DFT results

CrNi₂Ir (P4/mmm)
functional: r²SCAN
Vzz(Cr): 1.89 ×10²¹ V/m²
ηQ(Cr): 0.00
unsigned quadrupole coupling constant (QCC) of Cr: 6.86 MHz
highest ν_NQR(Cr): 3.43 MHz
Vzz(Ni): -1.59 ×10²¹ V/m²
ηQ(Ni): 0.33

LiVP2O7 (P21)
functional: r²SCAN+U
Vzz(Li): 0.158 ×10²¹ V/m²
ηQ(Li): 0.66
unsigned quadrupole coupling constant (QCC) of Li: 0.153 MHz
highest ν_NQR(Li): 0.082 MHz
Vzz(V): -7.88 ×10²¹ V/m²
ηQ(V): 0.25

KNaAuP (P2₁/m)
functional: r²SCAN+rVV10
Vzz(K): 1.53 ×10²¹ V/m²
ηQ(K): 0.61
unsigned quadrupole coupling constant (QCC) of K: 2.22 MHz
highest ν_NQR(K): 1.18 MHz
Vzz(Na): -0.65 ×10²¹ V/m²
ηQ(Na): 0.22

YCuAu₄Ga₂ (R3̄m)
functional: r²SCAN
Vzz(Y): 1.32 ×10²¹ V/m²
ηQ(Y): 0.00
Vzz(Cu): 1.35 ×10²¹ V/m²
ηQ(Cu): 0.00
unsigned quadrupole coupling constant (QCC) of Cu: 7.19 MHz
highest ν_NQR(Cu): 3.60 MHz

CsAg₂ZrCl₈ (P1̄)
functional: r²SCAN+rVV10
Vzz(Cs): 6.72 ×10²¹ V/m²
ηQ(Cs): 0.87
unsigned quadrupole coupling constant (QCC) of Cs: 0.557 MHz
highest ν_NQR(Cs): 0.110 MHz
Vzz(Ag): -5.49 ×10²¹ V/m²
ηQ(Ag): 0.66

HfSnBi (P4/nmm)
functional: r²SCAN+rVV10
Vzz(Hf): -6.97 ×10²¹ V/m²
ηQ(Hf): 0.00
unsigned quadrupole coupling constant (QCC) of Hf: 568 MHz
highest ν_NQR(Hf): 122 MHz
Vzz(Sn): -21.4 ×10²¹ V/m²
ηQ(Sn): 0.00

BaNi₆As₂ (P4/mmm)
functional: r²SCAN
Vzz(Ba): -9.19 ×10²¹ V/m²
ηQ(Ba): 0.00
unsigned quadrupole coupling constant (QCC) of Ba: 52.4 MHz
highest ν_NQR(Ba): 26.2 MHz
Vzz(As): 2.64 ×10²¹ V/m²
ηQ(As): 0.00

HoRhZn (Pnma)
functional: r²SCAN
Vzz(Rh): -7.76 ×10²¹ V/m²
ηQ(Rh): 0.76
Vzz(Zn): -2.52 ×10²¹ V/m²
ηQ(Zn): 0.31
unsigned quadrupole coupling constant (QCC) of Zn: 7.43 MHz
highest ν_NQR(Zn): 2.19 MHz

UCo₂Ge₂ (I4/mmm)
functional: r²SCAN
Vzz(Co): -1.45 ×10²¹ V/m²
ηQ(Co): 0.00
unsigned quadrupole coupling constant (QCC) of Co: 14.8 MHz
highest ν_NQR(Co): 3.17 MHz
Vzz(Ge): 8.33 ×10²¹ V/m²
ηQ(Ge): 0.00

MgOsO4 (Cmmm)
functional: r²SCAN
Vzz(Mg): -1.93 ×10²¹ V/m²
ηQ(Mg): 0.18
unsigned quadrupole coupling constant (QCC) of Mg: 9.29 MHz
highest ν_NQR(Mg): 2.77 MHz

Sc₈CSe₃S₃ (R3̄m)
functional: r²SCAN
Vzz(C): -0.01 ×10²¹ V/m²
Vzz(Se): 2.76 ×10²¹ V/m²
ηQ(Se): 0.27
Vzz(S): 0.78 ×10²¹ V/m²
ηQ(S): 0.61
unsigned quadrupole coupling constant (QCC) of S: 1.30 MHz

C₅H₈Cl₃GaN₂ (C2/c)
functional: r²SCAN+rVV10
Vzz(Ga): -7.77 ×10²¹ V/m²
ηQ(Ga): 0.27
unsigned quadrupole coupling constant (QCC) of Ga: 32.1 MHz
highest ν_NQR(Ga): 16.2 MHz

La₂CuScTe₅ (Cmc2₁)
functional: r²SCAN+rVV10
Vzz(Cu): 2.71 ×10²¹ V/m²
ηQ(Cu): 0.05
unsigned quadrupole coupling constant (QCC) of Cu: 14.4 MHz
highest ν_NQR(Cu): 7.20 MHz
Vzz(Sc): -1.52 ×10²¹ V/m²
ηQ(Sc): 0.32

YMgGa₃ (Cmcm)
functional: r²SCAN
Vzz(Y): -1.65 ×10²¹ V/m²
ηQ(Y): 0.10
Vzz(Mg): -1.32 ×10²¹ V/m²
ηQ(Mg): 0.21
unsigned quadrupole coupling constant (QCC) of Mg: 6.37 MHz
highest ν_NQR(Mg): 1.90 MHz

Cs₂LaPuO₆ (Fm3̄m)
functional: r²SCAN+U
Vzz(Cs): 0.00 ×10²¹ V/m²
Vzz(La): -0.03 ×10²¹ V/m²
ηQ(La): 0.00
unsigned quadrupole coupling constant (QCC) of La: 0.150 MHz
highest ν_NQR(La): 0.032 MHz
Vzz(Pu): 0.00 ×10²¹ V/m²

SrAu₂ (Imma)
functional: r²SCAN
Vzz(Sr): -0.65 ×10²¹ V/m²
ηQ(Sr): 0.67
unsigned quadrupole coupling constant (QCC) of Sr: 4.82 MHz
highest ν_NQR(Sr): 0.774 MHz

MgRh2Zn2 (P4/mbm)
functional: r²SCAN
Vzz(Mg): 0.98 ×10²¹ V/m²
ηQ(Mg): 0.00
unsigned quadrupole coupling constant (QCC) of Mg: 4.73 MHz
highest ν_NQR(Mg): 1.42 MHz
Vzz(Rh): -5.94 ×10²¹ V/m²
ηQ(Rh): 0.22

Sr₂Mn₂O₄Se (Pnma)
functional: r²SCAN
Vzz(Sr): -10.3 ×10²¹ V/m²
ηQ(Sr): 0.73
unsigned quadrupole coupling constant (QCC) of Sr: 76.3 MHz
highest ν_NQR(Sr): 12.1 MHz
Vzz(Se): 7.79 ×10²¹ V/m²
ηQ(Se): 0.10

MgZnAl₆ (Amm2)
functional: r²SCAN
Vzz(Mg): 0.22 ×10²¹ V/m²
ηQ(Mg): 0.59
unsigned quadrupole coupling constant (QCC) of Mg: 1.05 MHz
highest ν_NQR(Mg): 0.297 MHz

Ge₃Si (P4̄m2)
functional: r²SCAN
Vzz(Si): 0.111 ×10²¹ V/m²
ηQ(Si): 0.00

Mg₃FeAl₁₂Si₄O₂₄(BO₃)₄ (Pm)
functional: r²SCAN+U
Vzz(Fe): 18.4 ×10²¹ V/m²
ηQ(Fe): 0.03

Ti₂FeAl₃ (P6₃/mmc)
functional: r²SCAN
Vzz(Ti): 0.30 ×10²¹ V/m²
ηQ(Ti): 0.62
unsigned quadrupole coupling constant (QCC) of Ti: 1.78 MHz
highest ν_NQR(Ti): 0.366 MHz
Vzz(Fe): -0.86 ×10²¹ V/m²
ηQ(Fe): 0.88

NbTcO4 (I41md)
functional: r²SCAN
Vzz(Nb): -7.38 ×10²¹ V/m²
ηQ(Nb): 0.72
unsigned quadrupole coupling constant (QCC) of Nb: 57.1 MHz
highest ν_NQR(Nb): 9.11 MHz
Vzz(Tc): 0.93 ×10²¹ V/m²
ηQ(Tc): 0.19

Bi₂ZnF₁₁ (Ibam)
functional: r²SCAN
Vzz(Bi): 22.7 ×10²¹ V/m²
ηQ(Bi): 0.29
unsigned quadrupole coupling constant (QCC) of Bi: 231 MHz
highest ν_NQR(Bi): 38.3 MHz
Vzz(Zn): 7.21 ×10²¹ V/m²
ηQ(Zn): 0.38

KPuSnTe₃ (P2₁/m)
functional: r²SCAN+rVV10
Vzz(K): 0.96 ×10²¹ V/m²
ηQ(K): 0.61
unsigned quadrupole coupling constant (QCC) of K: 1.40 MHz
highest ν_NQR(K): 0.744 MHz
Vzz(Sn): -8.62 ×10²¹ V/m²
ηQ(Sn): 0.41

Ra₂AlCmO₅ (P2₁/m)
functional: r²SCAN
Vzz(Al): -1.11 ×10²¹ V/m²
ηQ(Al): 0.44
unsigned quadrupole coupling constant (QCC) of Al: 3.95 MHz
highest ν_NQR(Al): 1.14 MHz

C14 ScOs₂
functional: r²SCAN
Vzz(Sc): -0.12 ×10²¹ V/m²
ηQ(Sc): 0.00
unsigned quadrupole coupling constant (QCC) of Sc: 0.660 MHz
highest ν_NQR(Sc): 0.141 MHz

C₂₂H₂₄S₂ (P1̄)
functional: r²SCAN+rVV10
Vzz(S): 18.5 ×10²¹ V/m²
ηQ(S): 0.96
unsigned quadrupole coupling constant (QCC) of S: 31.0 MHz
highest ν_NQR(S): 17.7 MHz

Sc₂Zr (C2/m)
functional: r²SCAN
Vzz(Zr): 5.71 ×10²¹ V/m²
ηQ(Zr): 0.74
unsigned quadrupole coupling constant (QCC) of Zr: 24.3 MHz
highest ν_NQR(Zr): 6.70 MHz

SnS (tin monosulfide) (R3m)
functional: r²SCAN+rVV10
Vzz(Sn): -1.27 ×10²¹ V/m²
ηQ(Sn): 0.00
Vzz(S): -0.54 ×10²¹ V/m²
ηQ(S): 0.00
unsigned quadrupole coupling constant (QCC) of S: 0.908 MHz
highest ν_NQR(S): 0.454 MHz

Fe5Co (Cmmm)
functional: r²SCAN
Vzz(Co): 0.92 ×10²¹ V/m²
ηQ(Co): 0.27
unsigned quadrupole coupling constant (QCC) of Co: 9.29 MHz
highest ν_NQR(Co): 1.98 MHz

ZrNi₄ (Imma)
functional: r²SCAN
Vzz(Zr): -0.69 ×10²¹ V/m²
ηQ(Zr): 0.47
unsigned quadrupole coupling constant (QCC) of Zr: 2.95 MHz
highest ν_NQR(Zr): 0.850 MHz